Simulation summary

We ran r2SCAN+rVV10 on the reaction O-AlH2(NEtMe2)* + NH3 → O-AlH(NH2)(NEtMe2)* + H2 (co-reactant's ligand exchange; following O-H* + AlH3(NEtMe2) → O-AlH2(NEtMe2)* + H2; the grafted Al is bonded to one O of the surface) on SiO₂(101) (α-cristobalite, 4.9 single silanols/nm²) (1.63 nm² supercell) and found that its highest occupied orbital energy E_HOMO of the reacted slab (vacuum level at zero, any gaseous product desorbed) is -6.07 eV, its vacuum-referenced LUMO level of the slab after the step and desorption of any gaseous product is -0.71 eV and its outward dipole moment change Δμ per cell after the reaction step, relative to the surface before it, excluding any gas-phase product is 0.25 e Å. We ran r2SCAN+rVV10 on the reaction O-H* + SiH3(NiPr2) → O-SiH3* + HNiPr2 (first ligand exchange) on hydroxylated HfO₂(001) of the monoclinic phase, with 7.6 bridging OH groups per nm² (1.06 nm² supercell) and found that its vacuum-aligned highest occupied eigenvalue of the initial slab is -7.11 eV and its energy of the slab's lowest unoccupied state relative to the vacuum level before reaction is -2.31 eV. We ran r2SCAN+rVV10 on the etch step *Al + *OH + HCl(g) → *Al-Cl + H2O(g) (HCl turning OH into H2O) on hydroxylated α-Al2O3(1-102), with 4.1 terminal OH and 4.1 bridging OH per nm² (1.22 nm² cell) and found that its pre-reaction highest occupied energy level of the slab with respect to vacuum is -6.53 eV, its slab LUMO energy vs. vacuum before the reaction step is -1.34 eV, its top of the slab's occupied states relative to vacuum at the end of the step, with any evolved gas removed is -6.81 eV and its vacuum-referenced energy of the slab's lowest unoccupied state after reaction and desorption of any volatile product is -1.88 eV. When the etch step (*N)3Si(NH2) + HF(g) + H2O(g) → (*N)2SiF(NH2) + *NH + H2O(g) (HF breaking the Si-N back bond, with H2O as the proton's relay) on β-Si3N4(10-10) with 4.5 NH2 and 4.5 NH per nm² (1.32 nm² cell) is calculated with r2SCAN+rVV10, the pre-reaction highest occupied energy level of the slab with respect to vacuum is -4.84 eV, the slab LUMO energy vs. vacuum before the reaction step is -0.72 eV, the top of the slab's occupied states relative to vacuum at the end of the step, with any evolved gas removed is -5.01 eV and the vacuum-referenced energy of the slab's lowest unoccupied state after reaction and desorption of any volatile product is -0.78 eV. When the etch step (*Si)3SiI + I2(g) → (*Si)2SiI2 + *SiI (I2 breaking the Si-Si back bond) on H-Si(111) surface with each top Si atom singly terminated (1.15 nm² surface cell) is calculated with r2SCAN+rVV10 (remark: its k-points omit Γ, so the gap may be too wide), the pre-reaction highest occupied energy level of the slab with respect to vacuum is -5.22 eV and the slab LUMO energy vs. vacuum before the reaction step is -3.80 eV. We ran r2SCAN+rVV10 on the reaction OH* + AcOH → OAc* + H2O (surface group's replacement) on a-InGaZnO₄ at a surface coverage of 6.9 OH/nm² (1.16 nm² supercell) (remark: one patch of a glass that a learned potential made) and found that its highest occupied orbital energy E_HOMO of the reacted slab (vacuum level at zero, any gaseous product desorbed) is -5.63 eV, its vacuum-referenced LUMO level of the slab after the step and desorption of any gaseous product is -3.80 eV and its outward dipole moment change Δμ per cell after the reaction step, relative to the surface before it, excluding any gas-phase product is 0.11 e Å. When the etch step (*Si)3CH + HF(g) → (*Si)3CF + H2(g) (HF replacing H) on 4H-SiC(0001̄) slab whose top-layer C atoms are each capped with a single H (0.98 nm² surface cell) is calculated with r2SCAN+rVV10 (remark: on the hexagonally stacked one of this polytype's two terraces), the top of the slab's occupied states relative to vacuum at the end of the step, with any evolved gas removed is -4.50 eV, the vacuum-referenced energy of the slab's lowest unoccupied state after reaction and desorption of any volatile product is -1.63 eV and the outward surface dipole change per cell from before to after the step, with any gas-phase product removed is -0.23 e Å. When the etch step (*Ge)GeCl3 + HCl(g) → *GeH + GeCl4(g) (HCl breaking the last Ge-Ge back bond; once the site has reacted with 2 Cl2) on Si0.5Ge0.5(100)-(2×1), with one Cl on each dimer atom (at the Ge that starts bonded to Cl at 2.17, Cl at 2.17, Cl at 2.18 and Ge at 2.57 Å, whose 2.57 Å bond breaks, 1.22 nm² cell) is calculated with r2SCAN+rVV10 (remark: includes the strain of a crowded layer; its k-points omit Γ, so the gap may be too wide; may include the relief of strain in an etched pit; one random arrangement of the alloy), the top of the slab's occupied states relative to vacuum at the end of the step, with any evolved gas removed is -6.32 eV and the vacuum-referenced energy of the slab's lowest unoccupied state after reaction and desorption of any volatile product is -4.68 eV. When the reaction O-H* + BCl3 → O-BCl2* + HCl (first ligand exchange) on hydroxylated wurtzite ZnO(0001) facet with bridging OH groups at a density of 5.6 per square nanometre (1.08 nm² supercell) is calculated with r2SCAN+rVV10 (remark: the polar slab has an unscreened field), the vacuum-aligned highest occupied eigenvalue of the initial slab is -4.21 eV and the energy of the slab's lowest unoccupied state relative to the vacuum level before reaction is -2.68 eV. When the etch step *OH + *OH → *O + H2O(g) (H2O forming from OH and a neighbouring OH; once the site has reacted with 2 HCl) on bare rutile GeO₂(110) slab (1.07 nm² surface cell) is calculated with r2SCAN+rVV10 (remark: sensitive to the slab's thickness; the initial surface may have a lower form), the pre-reaction highest occupied energy level of the slab with respect to vacuum is -8.12 eV and the slab LUMO energy vs. vacuum before the reaction step is -5.77 eV. When the etch step *Zr + *OH + HCl(g) + H2O(g) → *Zr-Cl + H2O(g) + H2O(g) (HCl turning OH into H2O, with H2O as the proton's relay) on hydroxylated monoclinic ZrO2(-111), with 2.3 terminal OH, 2.3 bridging OH and 2.3 H2O per nm² (1.33 nm² cell) is calculated with r2SCAN+rVV10, the pre-reaction highest occupied energy level of the slab with respect to vacuum is -6.65 eV, the slab LUMO energy vs. vacuum before the reaction step is -2.17 eV, the top of the slab's occupied states relative to vacuum at the end of the step, with any evolved gas removed is -6.85 eV and the vacuum-referenced energy of the slab's lowest unoccupied state after reaction and desorption of any volatile product is -2.41 eV. We ran r2SCAN+rVV10 on the etch step (*NH)(*O)SiF2 + HF(g) → (*O)SiF3···*NH2 (HF adding across the Si-N back bond, with a neighbouring group of the surface as the proton's relay; once the site has reacted with 1 HF) on amorphous Si2N2O with 1.7 NH2, 3.4 OH and 3.4 NH per nm² (at the Si that starts bonded to F at 1.58, F at 1.60, O at 1.62 and N at 1.68 Å, 1.18 nm² cell) (remark: one patch of a glass that a learned potential made; one site of one small amorphous model; the surface is metastable, as it has a lower form) and found that its pre-reaction highest occupied energy level of the slab with respect to vacuum is -5.50 eV and its slab LUMO energy vs. vacuum before the reaction step is -1.10 eV. When the reaction SiH2Cl2(g) → SiH2Cl* + Cl* (dissociative adsorption; SiH2Cl goes to the Al rest atom and Cl to the Al adatom) at an adatom and the nearest rest atom (bare Al and bare Al) on clean AlN(0001)-2×2 with Al adatoms (1.00 nm² cell) is calculated with r2SCAN+rVV10 (remark: its k-points omit Γ, so the gap may be too wide), the vacuum-aligned highest occupied eigenvalue of the initial slab is -4.51 eV and the energy of the slab's lowest unoccupied state relative to the vacuum level before reaction is -3.00 eV. We ran r2SCAN+rVV10 on the etch step (*Ge)Ge(OH)3 + H2O(g) → *GeH + Ge(OH)4(g) (H2O breaking the last Ge-Ge back bond; once the site has reacted with 2 H2O) on H-Ge(110) surface with each top Ge atom singly terminated (1.36 nm² surface cell) (remark: its k-points omit Γ, so the gap may be too wide) and found that its pre-reaction highest occupied energy level of the slab with respect to vacuum is -4.88 eV and its slab LUMO energy vs. vacuum before the reaction step is -3.16 eV.